Within r²SCAN+rVV10, the (2×1) O/Mo(110) surface (1/2 ML O in 3-fold hollows) with an additional 7.2 adsorbed F per nm² (simulation cell with a 1.12 nm² cross-section parallel to the surface) (remark: a rebuilt layer, which a real surface needn't reach; from a provisional projection) is found to have a mean ICOHP of the intact back bonds to Mo, O before the modification (surface Mo bonded to 1 F of the added atoms) of -2.33 eV and a mean ICOHP of the intact back bonds to Mo, O after the modification (surface Mo bonded to 1 F of the added atoms) of -2.24 eV.